Computed values

H2S adsorption on Si(100)-2×1 with a single Br on each atom of every dimer, coverage 0.85 × 10¹⁴ cm⁻², molecular state by r2SCAN+rVV10 -> closest-contact distance between adsorbate H and surface Br atoms not bonded to each other 3.06 Å, largest S-H bond length change upon adsorption 0.001 Å